{"compound": "ordered PbSnSe0.5Te1.5", "space_group": "C2/m", "method": "PET-OMat-S (machine-learned potential)", "cell volume per atom [Å³ per atom]": 33}
{"compound": "AsC2Cr4Ge", "space_group": "P-6m2", "method": "r2SCAN", "remark": "doubtful: it includes the strain energy of another functional's geometry", "ΔHf [eV/atom]": 0.0}
{"compound": "ordered Ba0.25Ca0.75MgPH", "space_group": "I4mm", "method": "r2SCAN", "directionally averaged hole effective mass (harmonic mean) [m0]": 1.093, "energy of mixing ΔE_mix (reference states: BaMgPH and CaMgPH, both in space group P4/nmm) [meV/atom]": 12.87}
{"compound": "TlAsF6", "space_group": "R-3", "system": "(11-20) surface, 7.6 Å film", "method": "HSE06", "calculated lowest direct band-gap energy E_dir [eV]": 6.875}
{"compound": "Ca2GaMg3", "space_group": "R-3m", "method": "PBEsol", "ΔHf [eV/atom]": -0.2}
{"compound": "Na2P2Th", "space_group": "P-3m1", "system": "(11-20) slab, film thickness 10.9 Å", "method": "r²SCAN-L", "conduction band minimum below the vacuum level [eV]": 2.5}
{"compound": "Zr2TaNb2VN2", "space_group": "I4mm", "method": "r2SCAN", "ΔHf [eV/atom]": -0.9}
{"compound": "AuMn6NiTa4", "space_group": "P-3m1", "method": "HSEsol", "cell volume per atom [Å³ per atom]": 13}
{"compound": "AsBa2HgP", "space_group": "Cmc21", "method": "MACE-MPA-0 (machine-learned potential)", "ΔHf [eV/atom]": -0.8}
{"compound": "Li2N5Ta3", "space_group": "C2/m", "system": "substitutional Nb on the Ta site (site 2 of 3), 16.7% Nb-doped", "method": "HSEsol", "DOS within ~0.4 eV of EF [states/eV per atom]": 0.106}
{"compound": "2H-niobium(IV) selenide", "space_group": "P63/mmc", "method": "r²SCAN+D3(BJ)", "lattice parameter along the a axis [Å]": 3.458, "c [Å]": 12.92, "measured": "a = 3.445, c = 12.544 Å (2Ha-NbS2 type, 298 K)"}
{"compound": "Cs2STe2Zn2", "space_group": "C2/m", "method": "HSEsol", "calculated lowest direct band-gap energy E_dir [eV]": 2.534}
{"compound": "Ga4InLa2Pt3", "space_group": "P-4m2", "system": "neutral antisite In on the La sublattice, 30 atoms/cell", "method": "r2SCAN", "DOS within ~0.4 eV of EF [states/eV per atom]": 0.484}
{"compound": "Hg3ZnS4", "space_group": "P-43m", "method": "r²SCAN+SOC", "calculated widest DOS gap near the Fermi level EF [eV]": 0.372, "calculated HOMO-LUMO gap [eV]": 0.372}
{"compound": "Ir3Mg2Zr", "space_group": "Cmmm", "system": "(010) slab, film thickness 13.4 Å", "method": "BEEF-vdW", "DOS within ~0.2 eV of EF [states/eV per atom]": 0.547}
{"compound": "CdPb4Se2Te3", "space_group": "Cm", "system": "substitutional P on the Se site (next to 3 Cd and 3 Pb), 1 out of 6", "method": "PET-OMat-S (machine-learned potential)", "substitution energy E_sub [eV]": 1.5}
{"compound": "As3Te4", "space_group": "C2/m", "method": "rVV10", "cell volume per atom [Å³ per atom]": 29}
{"compound": "Ba3Cu2O5", "space_group": "Immm", "system": "(010) slab, film thickness 4.0 Å", "method": "HSE06", "E_vac − E_VBM [eV]": 3.4}
{"compound": "BiSn2Sr2", "space_group": "Cmmm", "method": "r2SCAN", "DOS within ~0.2 eV of EF [states/eV per atom]": 0.300}
{"compound": "Bi2Te3 (dibismuth tritelluride)", "space_group": "Pnma", "system": "2D sheet, 1-layer slab", "method": "r²SCAN+rVV10", "directionally averaged hole effective mass (harmonic mean) [m0]": 0.797}
{"compound": "Ba2Ga2Pd", "space_group": "C2/m", "method": "PET-MAD-S 1.6 (machine-learned potential)", "cell volume per atom [Å³ per atom]": 29}
{"compound": "InSiTe3", "space_group": "P-31m", "system": "substitutional Au on the In site, 1 out of 6", "method": "TASK", "calculated HOMO-LUMO gap [eV]": 0.000}
{"compound": "BaO12W4", "space_group": "Im-3m", "system": "substitutional Sn on the W site, 1 out of 8", "method": "r2SCAN", "remark": "doubtful", "substitution energy E_sub [eV]": 2.5}
{"compound": "In2Se6Zn3", "space_group": "P3m1", "system": "neutral Cu in an interstitial position, 33 atoms/cell", "method": "HSE06+D3(BJ)", "calculated widest DOS gap near the Fermi level EF [eV]": 0.651, "calculated HOMO-LUMO gap [eV]": 0.000}
{"compound": "Mo2BC (molybdenum boron carbide)", "space_group": "Cmcm", "system": "(100) slab, film thickness 7.7 Å", "method": "BEEF-vdW", "DOS within ~0.2 eV of EF [states/eV per atom]": 0.572}
{"compound": "CIn2NV4", "space_group": "P-3m1", "system": "substitutional P on the C site, 1 out of 4", "method": "SOGGA", "DOS within ~0.4 eV of EF [states/eV per atom]": 0.798}
{"compound": "AsCoNi", "space_group": "P-62m", "system": "(10-10) slab, film thickness 15.6 Å", "method": "HSE06", "calculated electronic band gap [eV]": 0.0}
{"compound": "SnSi3", "space_group": "P3m1", "system": "neutral Si vacancy (site 5 of 9), 48-atom cell, Si-rich", "method": "BEEF-vdW", "remark": "doubtful: it includes the strain energy of another functional's geometry", "formation energy E_f [eV]": 0.8}
{"compound": "delafossite PdCoO2", "space_group": "R-3m", "system": "Hf substituting for Pd, 1 in 7", "method": "HSE06", "substitution energy E_sub [eV]": -3.5}
{"compound": "Cu3Ni", "space_group": "I4/mmm", "system": "(100) slab, film thickness 3.6 Å", "method": "HISS", "remark": "doubtful: it includes the strain energy of another functional's geometry", "surface energy γ [J/m2]": 1.7}
{"compound": "BiCsF6Hg", "space_group": "P312", "system": "(11-20) slab, film thickness 12.5 Å", "method": "LDA", "conduction band minimum below the vacuum level [eV]": 2.8}
{"compound": "AuMgPdPt", "space_group": "Pmmm", "method": "r2SCAN", "DOS within ~0.4 eV of EF [states/eV per atom]": 0.539}